{"formula": "MgCaSrP2", "sg": "Cmc2_1", "xc": "r2SCAN meta-GGA", "formation energy [eV per atom]": -1.27}
{"formula": "Er2CuS2O14Se2", "sg": "P-1", "xc": "r2SCAN+U", "formation energy [eV per atom]": -2.02}
{"formula": "BeLa3Si3", "sg": "Imm2", "xc": "r2SCAN meta-GGA", "formation energy [eV per atom]": -0.71}
{"formula": "ordered Mg0.5Hg0.5O", "sg": "R-3m", "xc": "r2SCAN+U", "formation energy [eV per atom]": -1.76}
{"formula": "Sn2CdMgAs4", "sg": "I-4", "xc": "r2SCAN+rVV10", "formation energy [eV per atom]": -0.29}
{"formula": "Ba4Sr2Y3Sb3O18", "sg": "P1", "xc": "r2SCAN meta-GGA", "formation energy [eV per atom]": -2.94}
{"formula": "Li2KSb", "sg": "Pmmn", "xc": "r2SCAN+rVV10", "formation energy [eV per atom]": -0.69}
{"formula": "ZrBe", "sg": "Cmcm", "xc": "r2SCAN meta-GGA", "formation energy [eV per atom]": -0.09}
{"formula": "ThFe3Al2", "sg": "Cmmm", "xc": "r2SCAN meta-GGA", "formation energy [eV per atom]": -0.23}
{"formula": "Rh3FeCa6O12", "sg": "R32", "xc": "r2SCAN+U", "formation energy [eV per atom]": -2.33}
{"formula": "Ti4GaN2", "sg": "Cmcm", "xc": "r2SCAN meta-GGA", "formation energy [eV per atom]": -1.38}
{"formula": "tantalum (Ta)", "sg": "Im-3m", "xc": "r2SCAN meta-GGA", "formation energy [eV per atom]": 0.00}
{"formula": "V2Sc2O7", "sg": "C2/m", "xc": "r2SCAN+U", "formation energy [eV per atom]": -3.13}
{"formula": "Al3Os2", "sg": "I4/mmm", "xc": "r2SCAN meta-GGA", "formation energy [eV per atom]": -0.56}
{"formula": "double perovskite RuDySr2O6", "xc": "r2SCAN+rVV10", "formation energy [eV per atom]": -2.81}
{"formula": "BeNaAs", "sg": "P6_3/mmc", "xc": "r2SCAN+rVV10", "formation energy [eV per atom]": -0.53}
{"formula": "Cd2Mg2TeSe3", "sg": "C2", "xc": "r2SCAN+rVV10", "formation energy [eV per atom]": -1.00}
{"formula": "ZnNi3", "sg": "I4/mmm", "xc": "r2SCAN meta-GGA", "formation energy [eV per atom]": -0.11}
{"formula": "AgCsP2O6", "sg": "P2_1/c", "xc": "HSE06 hybrid DFT", "formation energy [eV per atom]": -2.02}
{"formula": "calcium metatantalate (CaTa2O6)", "sg": "Pbcn", "xc": "HSE06 hybrid DFT", "formation energy [eV per atom]": -3.10}
{"formula": "MgZn3Se4", "sg": "P-43m", "xc": "r2SCAN meta-GGA", "formation energy [eV per atom]": -0.99}
{"formula": "Ta5Sr3O15", "sg": "P4/mbm", "xc": "r2SCAN meta-GGA", "formation energy [eV per atom]": -3.25}
{"formula": "Fe3MnBi4O12", "sg": "P1", "xc": "HSE06 hybrid DFT", "formation energy [eV per atom]": -1.43}
{"formula": "Ru3V", "sg": "P6_3/mmc", "xc": "r2SCAN meta-GGA", "formation energy [eV per atom]": -0.12}